compound & system & theory & remark & E$_a$ [eV] \\
\hline
Si(110), with one F on each top Si atom & etch step (*Si)SiF3 + *Si-F → *Si-*Si + SiF4(g) (SiF4 leaving, with a neighbour's F; once the site has reacted with 2 F2), 1.25 nm² cell & RPBE//r²SCAN+rVV10 & r2SCAN+rVV10 missed its lab check on barriers; a higher saddle may lie on the way; the saddle covers only a later part of the step & 0.83 \\